| Crystal | Space group | Functional | Result |
|---|---|---|---|
| C4H18CaCl2O8 | C2/c | r2SCAN+rVV10 | mean atoms-in-molecules (AIM) basin volume for Ca 11.5 Å³; mean atoms-in-molecules (AIM) basin volume for H 3.5 Å³; mean atoms-in-molecules (AIM) basin volume for C 6.8 Å³; mean atoms-in-molecules (AIM) basin volume for O 16.4 Å³; mean atoms-in-molecules (AIM) basin volume for Cl 32.0 Å³ |
| CsNpCuPo3 | Cmcm | r2SCAN+rVV10 | mean atoms-in-molecules (AIM) basin volume for Cs 38.7 Å³; mean atoms-in-molecules (AIM) basin volume for Np 23.4 Å³; mean atoms-in-molecules (AIM) basin volume for Cu 17.9 Å³; mean atoms-in-molecules (AIM) basin volume for Po 46.9 Å³ |
| Cr2RhC | R3m | r2SCAN | mean atoms-in-molecules (AIM) basin volume for Cr 9.0 Å³; mean atoms-in-molecules (AIM) basin volume for Rh 16.7 Å³; mean atoms-in-molecules (AIM) basin volume for C 9.2 Å³ |
| Rb2HfSb2O6 | C2/m | r2SCAN+rVV10 | mean atoms-in-molecules (AIM) basin volume for Rb 23.4 Å³; mean atoms-in-molecules (AIM) basin volume for Hf 10.1 Å³; mean atoms-in-molecules (AIM) basin volume for Sb 28.0 Å³; mean atoms-in-molecules (AIM) basin volume for O 16.1 Å³ |
| Ca2Ag3AuAl4 | P-4m2 | r2SCAN | mean atoms-in-molecules (AIM) basin volume for Ca 14.8 Å³; mean atoms-in-molecules (AIM) basin volume for Ag 30.6 Å³; mean atoms-in-molecules (AIM) basin volume for Au 31.5 Å³; mean atoms-in-molecules (AIM) basin volume for Al 13.3 Å³ |
| Sr2C3 | Fdd2 | r2SCAN | mean atoms-in-molecules (AIM) basin volume for Sr 19.7 Å³; mean atoms-in-molecules (AIM) basin volume for C 18.3 Å³ |
| LiPrHf2N4 | Cmcm | r2SCAN | mean atoms-in-molecules (AIM) basin volume for Li 2.4 Å³; mean atoms-in-molecules (AIM) basin volume for Pr 17.0 Å³; mean atoms-in-molecules (AIM) basin volume for Hf 10.7 Å³; mean atoms-in-molecules (AIM) basin volume for N 14.2 Å³ |
| LaNi3Au2 | P6/mmm | r2SCAN | mean atoms-in-molecules (AIM) basin volume for La 20.5 Å³; mean atoms-in-molecules (AIM) basin volume for Ni 14.1 Å³; mean atoms-in-molecules (AIM) basin volume for Au 19.3 Å³ |
| BaAg6As2 | P4/mmm | r2SCAN | mean atoms-in-molecules (AIM) basin volume for Ba 26.8 Å³; mean atoms-in-molecules (AIM) basin volume for Ag 18.7 Å³; mean atoms-in-molecules (AIM) basin volume for As 25.3 Å³ |
| Ti12NbSn3 | Pmmm | r2SCAN | mean atoms-in-molecules (AIM) basin volume for Ti 14.5 Å³; mean atoms-in-molecules (AIM) basin volume for Nb 27.2 Å³; mean atoms-in-molecules (AIM) basin volume for Sn 28.8 Å³ |
| C17H16Cl2N2 | P-1 | r2SCAN+rVV10 | mean atoms-in-molecules (AIM) basin volume for C 10.2 Å³; mean atoms-in-molecules (AIM) basin volume for H 6.5 Å³; mean atoms-in-molecules (AIM) basin volume for N 16.2 Å³; mean atoms-in-molecules (AIM) basin volume for Cl 31.0 Å³ |
| BaAgAu2Zn2 | P-3m1 | r2SCAN | mean atoms-in-molecules (AIM) basin volume for Ba 27.7 Å³; mean atoms-in-molecules (AIM) basin volume for Ag 18.3 Å³; mean atoms-in-molecules (AIM) basin volume for Au 27.7 Å³; mean atoms-in-molecules (AIM) basin volume for Zn 15.6 Å³ |
| Ni5AlTe2 | I4/mmm | r2SCAN+rVV10 | mean atoms-in-molecules (AIM) basin volume for Ni 12.8 Å³; mean atoms-in-molecules (AIM) basin volume for Al 5.0 Å³; mean atoms-in-molecules (AIM) basin volume for Te 29.8 Å³ |
| V3CrMn | Cmcm | r2SCAN | mean atoms-in-molecules (AIM) basin volume for V 11.5 Å³; mean atoms-in-molecules (AIM) basin volume for Cr 13.4 Å³; mean atoms-in-molecules (AIM) basin volume for Mn 14.7 Å³ |
| Mg5ZnCl12 | C2/m | r2SCAN+rVV10 | mean atoms-in-molecules (AIM) basin volume for Mg 5.4 Å³; mean atoms-in-molecules (AIM) basin volume for Zn 10.3 Å³; mean atoms-in-molecules (AIM) basin volume for Cl 29.7 Å³ |
| Hg3BrF | Imm2 | r2SCAN+rVV10 | mean atoms-in-molecules (AIM) basin volume for Hg 29.4 Å³; mean atoms-in-molecules (AIM) basin volume for Br 31.0 Å³; mean atoms-in-molecules (AIM) basin volume for F 13.9 Å³ |
| Ca2PdZn3Ge4 | P-4m2 | r2SCAN | mean atoms-in-molecules (AIM) basin volume for Ca 14.3 Å³; mean atoms-in-molecules (AIM) basin volume for Pd 21.3 Å³; mean atoms-in-molecules (AIM) basin volume for Zn 16.5 Å³; mean atoms-in-molecules (AIM) basin volume for Ge 22.5 Å³ |
| EuB2S4 | P21/c | r2SCAN | mean atoms-in-molecules (AIM) basin volume for Eu 20.8 Å³; mean atoms-in-molecules (AIM) basin volume for B 3.6 Å³; mean atoms-in-molecules (AIM) basin volume for S 25.5 Å³ |
| Li5NbO5 | C2/c | r2SCAN | mean atoms-in-molecules (AIM) basin volume for Li 3.1 Å³; mean atoms-in-molecules (AIM) basin volume for Nb 10.4 Å³; mean atoms-in-molecules (AIM) basin volume for O 17.3 Å³ |
| Cs7Au5H2 | Immm | r2SCAN | mean atoms-in-molecules (AIM) basin volume for Cs 39.4 Å³; mean atoms-in-molecules (AIM) basin volume for Au 46.6 Å³; mean atoms-in-molecules (AIM) basin volume for H 10.2 Å³ |
| V2As | Cmce | r2SCAN | mean atoms-in-molecules (AIM) basin volume for V 11.4 Å³; mean atoms-in-molecules (AIM) basin volume for As 20.9 Å³ |
| FrHS2O6F2 | C2/c | r2SCAN | mean atoms-in-molecules (AIM) basin volume for Fr 41.1 Å³; mean atoms-in-molecules (AIM) basin volume for H 1.1 Å³; mean atoms-in-molecules (AIM) basin volume for S 3.8 Å³; mean atoms-in-molecules (AIM) basin volume for O 18.8 Å³; mean atoms-in-molecules (AIM) basin volume for F 16.5 Å³ |
| MgCoRh2C | P4/mmm | r2SCAN | mean atoms-in-molecules (AIM) basin volume for Mg 5.4 Å³; mean atoms-in-molecules (AIM) basin volume for Co 12.4 Å³; mean atoms-in-molecules (AIM) basin volume for Rh 18.4 Å³; mean atoms-in-molecules (AIM) basin volume for C 7.6 Å³ |
| MnSbS2Br | C2/m | r2SCAN+rVV10 | mean atoms-in-molecules (AIM) basin volume for Mn 11.7 Å³; mean atoms-in-molecules (AIM) basin volume for Sb 21.5 Å³; mean atoms-in-molecules (AIM) basin volume for S 24.8 Å³; mean atoms-in-molecules (AIM) basin volume for Br 31.3 Å³ |